DFT results

Tetrakis(dimethylamido)hafnium adsorbed on a full inhibitor layer of acetic acid (bound by AcOH + OH* → C2H3O2* + H2O; 4.1 per nm²) on native oxide of molybdenum, modeled as amorphous MoO3 with 4.1 OH per nm² (supercell area of 1.46 nm²) was studied in transition-state theory on optB88-vdW//r2SCAN+rVV10 (remark: not checked against measurements; a structure isn't fully relaxed; includes a rearrangement of the surface; one patch of a glass that a learned potential made; the reference layer relaxed to a lower form; with estimated vibrations), where its Arrhenius activation energy of molecular desorption (250 °C) equals 1.38 eV, its log10 of the rate constant of molecular desorption in s⁻¹ (150 °C) equals 3.5, its log10 of the rate constant of molecular desorption in s⁻¹ (250 °C) equals 6.7 and its log10 of the rate constant of molecular desorption in s⁻¹ (350 °C) equals 8.8.